First-principles data

PBEsol+DMFT at 600 K with a fixed double counting, paramagnetic predicts that Co₃MnV₂Si₂ (Pn-3m, #224) (double counting: fixed, bands: pbesol, kelvin: 600) has an E_g (DMFT, paramagnetic) of 0.0 eV, a DMFT mass enhancement of 1.67, a DMFT Sommerfeld coefficient per mole of formula units of 47.9 mJ/(mol K²), a largest PM-state long-lived site magnetic moment along one axis calculated with DMFT of 0.46 μ_B and a largest DMFT instantaneous on-site magnetic moment (z component) of 1.83 μ_B.

r²SCAN gives Rh₅Ni₃ (P-6m2, #187) a maximum local magnetic moment of 1.05 μ_B, a magnetization of 0.76 T, a magnitude of the spin polarisation P at the Fermi energy of 42 % and a FM stabilisation energy against the most favourable competing order of 9 meV per magnetic atom.

r2SCAN+rVV10 gives GaCuCs₄Te₄ (I222, #23) a calculated electronic band gap of 1.63 eV.

r2SCAN+U gives InVO3 (P63mc) a ρ of 5.98 g/cm^3 and an E_compound − E_competing phases of 91 meV per atom.